Computed values

[r2SCAN+rVV10] tetragonal NaGaTe2 [No. 140]: shear modulus = 11 GPa, Young's modulus E = 28 GPa
[r2SCAN] tetragonal CsCo2As2 [No. 139]: electrical resistivity of a square nanowire 8 nm wide at room temperature (r2SCAN) = 29.2 micro-ohm cm
[r2SCAN] cubic ordered MnCoSb0.25As0.75 [No. 215]: crystallographic density D_x = 7.50 g/cm³, energy relative to competing phases = 89 meV/atom, cohesive energy = 3.79 eV/atom, electronic density of states at the Fermi level N(E_F) = 0.54 per eV per atom
[r2SCAN] Mg5Al6O14 [P-1]: calculated minimum vertical gap between the valence and conduction bands = 5.89 eV
[r2SCAN+rVV10] tetragonal Zn4Ga2Te5(101) surface [No. 141]: surface energy γ = 0.56 J/m^2
[r2SCAN+rVV10] monoclinic AgP2 [No. 14]: shear modulus = 30 GPa, Young's modulus E = 79 GPa
[r2SCAN] orthorhombic Li2Ni2H3 [No. 65]: crystallographic density D_x = 4.41 g/cm³, electronic density of states at the Fermi level N(E_F) = 0.136 per eV per atom
[r2SCAN+rVV10] tetragonal AgHgZn [No. 107]: total magnetic moment per atom = 0.00 μB/atom